| Compound | Symmetry | Method | Result |
|---|---|---|---|
| Ga5C3N | P63mc | r2SCAN meta-GGA | stiffness matrix element C13 59.10 GPa; stiffness matrix element C33 282.1 GPa; stiffness matrix element C44 89.86 GPa; Hill-averaged Poisson ratio 0.224; polycrystalline longitudinal elastic wave velocity v_l 6.986 km/s; polycrystalline transverse sound velocity 4.167 km/s |
| tetragonal HfZrCoSi2 | I-4m2, no. 119 | r2SCAN meta-GGA | stiffness matrix element C13 99.79 GPa; stiffness matrix element C33 257.6 GPa; stiffness matrix element C44 33.83 GPa; maximum atom-resolved spin moment 1.443 Bohr magnetons; orbital magnetic moment of the most magnetic element 0.067 Bohr magnetons; Hill-averaged Poisson ratio 0.350 |